Relaxed structures from a DFT study of the gas-phase oxidative addition Pt(PF3)3 + CH4 → PtH(CH3)(PF3)3

They can include metastable forms and fragments. Learned potentials proposed many of the starting structures.

A free molecule (1 C, 9 F, 4 H, 3 P and 1 Pt atoms, singlet), relaxed in ωB97X-D3(BJ):
18
pbc="F F F"
Pt -0.393 0.141 0.01
C 1.649 -0.577 -0.037
H 1.906 -1.12 0.883
H 2.364 0.25 -0.155
H 1.793 -1.265 -0.882
F -0.249 -3.12 0.247
P -1.224 -1.906 0.23
F -2.235 -2.428 -0.836
F -2.056 -2.254 1.502
F 0.669 0.56 3.067
P 0.14 1.323 1.813
F -0.927 2.215 2.51
F 1.291 2.369 1.701
F -0.357 2.595 -2.159
P -0.235 1.048 -2.01
F 1.067 0.837 -2.838
F -1.277 0.645 -3.097
H -1.926 0.687 0.05
